r²SCAN+rVV10 run on initially bare Ag(100), after adsorbing 12.0 F per nm², 1.33 nm² cell (remark: a rebuilt layer, which a real surface needn't reach) finished: mean Bader charge (added F bonded to 4 Ag, with at least one of those over 0.6 Å above it) = -0.72 e, mean F-Ag bond length (added F bonded to 4 Ag, with at least one of those over 0.6 Å above it) = 2.330 Å
r²SCAN+rVV10 run on initially adsorbate-free p(2×2) buckled-dimer Si0.5Ge0.5(100), bearing 3.3 adsorbed O atoms per nm², 1.23 nm^2 surface supercell (remark: a rebuilt layer, which a real surface needn't reach; one random arrangement of the alloy) finished: mean Bader charge (added O bonded to 2 Si) = -1.68 e, mean O-Si bond length (added O bonded to 2 Si) = 1.640 Å
r²SCAN+rVV10 run on 4H-SiC(000-1) with one H on each top C atom, after adsorbing 4.1 HCl per nm², 0.98 nm^2 surface supercell (remark: a rebuilt layer, which a real surface needn't reach; on the hexagonally stacked one of this polytype's two terraces) finished: mean Bader charge (added H bonded to 1 C) = -0.02 e, mean H-C bond length (added H bonded to 1 C) = 1.085 Å
r²SCAN+rVV10 run on gold (100) surface, bare before adsorption, with 5.9 × 10¹⁴ F atoms/cm² adsorbed, 1.34 nm^2 surface supercell finished: mean Bader charge (added F bonded to 2 Au) = -0.61 e, mean F-Au bond length (added F bonded to 2 Au) = 2.163 Å